Computed values

harmonic transition-state theory on RPBE//rev-vdW-DF2 predicts that ligand dissociation MoO(acac)* → acac* + MoO* on the (321) facet of Mo (acac: acetylacetonate) has a log10 of the forward rate constant in s⁻¹ at 200 °C of 10.9, a log10 of the forward rate constant in s⁻¹ at 300 °C of 11.4, a log10 of the forward rate constant in s⁻¹ at 400 °C of 11.7 and a log10 of the reverse reaction rate per site in s⁻¹ at unit coverages and 300 °C of 11.1.